{"compound": "Y4PTeSe2", "space_group": "P2/m, monoclinic", "method": "r2SCAN+rVV10", "volume [Å³/atom]": 24.8}
{"compound": "Sr3Ce3NpN8", "space_group": "R-3m", "method": "DFT (r2SCAN)", "electrons per atom (filled shells, Np 5f)": 3.8, "band centre from the valence band top (filled shells, Np 5f) [eV]": -1.09, "electrons per atom (filled shells, N 2p)": 4.0, "band centre from the valence band top (filled shells, N 2p) [eV]": -1.84}
{"compound": "K3BP2", "space_group": "C2/c, monoclinic", "method": "r2SCAN+rVV10", "gap slope with pressure [meV/GPa]": -0.7, "theoretical gap slope with log volume [eV]": 0.02, "theoretical least direct gap slope with log volume [eV]": 0.04, "hydrostatic bulk modulus [GPa]": 21.7}
{"compound": "MgGe2O5", "space_group": "C2/c, monoclinic", "method": "DFT (r2SCAN)", "density [g/cm³]": 4.90}
{"compound": "BiLaO4", "space_group": "P21/c, monoclinic", "method": "DFT (r2SCAN)", "quadrupole coupling size (Bi) [MHz]": 117, "highest NQR line (Bi) [MHz]": 19.3}
{"compound": "Al3Pt2", "space_group": "P-3m1, trigonal", "method": "DFT (r2SCAN)", "mean Bader charge (Pt) [e]": -3.13, "mean Bader charge (Al) [e]": 2.09}
{"compound": "SnAuYTe3", "space_group": "P21/m, monoclinic", "method": "hybrid DFT (HSE06)", "theoretical band gap [eV]": 0.98}
{"compound": "HgK4P2", "space_group": "R-3m, rhombohedral", "method": "hybrid DFT (HSE06)", "theoretical band gap [eV]": 1.69}
{"compound": "RbNiC2N2Cl", "space_group": "I4/mmm, tetragonal", "method": "DFT (r2SCAN)", "largest spin moment within a sphere [μB]": 1.61}
{"compound": "Mn2CaCsBr8", "space_group": "P-3, trigonal", "method": "hybrid DFT (HSE06)", "theoretical gap of one spin [eV]": 5.59}
{"compound": "FeCeKSe3", "space_group": "Cmcm, orthorhombic", "method": "r2SCAN+rVV10", "formation energy [eV/atom]": -1.43}
{"compound": "Cs6CdS4", "space_group": "P63mc", "method": "r2SCAN+rVV10", "field gradient Vzz (Cd) [×10²¹ V/m²]": 0.58, "field gradient's asymmetry (Cd)": 0.00}